First-principles data

Calculations on ScTaP (space group Pnma) (at 300 K) with DFT (r2SCAN) yield a median phonon MFP for thermal transport of 85 nm, a median group velocity of heat-carrying phonons of 3.1 km/s and a median relaxation time of heat-carrying phonons of 23 ps.
Calculations on Mg<sub>2</sub>Te<sub>3</sub>O<sub>8</sub> (space group C2/c) (T/K = 300) with DFT (r2SCAN) yield a median phonon MFP for thermal transport of 30 nm, a median group velocity of heat-carrying phonons of 2.3 km/s and a median relaxation time of heat-carrying phonons of 12 ps.
With DFT (r2SCAN), we obtain for RbEuO2 (space group R-3m) (at 600 K) a median phonon MFP for thermal transport of 7.5 nm, a median group velocity of heat-carrying phonons of 2.4 km/s and a median relaxation time of heat-carrying phonons of 3.3 ps.
Calculations on Mg2InSbN4 (space group Pmn21) (at 600 K) with DFT (r2SCAN) yield a median phonon MFP for thermal transport of 120 nm, a median group velocity of heat-carrying phonons of 3.2 km/s and a median relaxation time of heat-carrying phonons of 34 ps.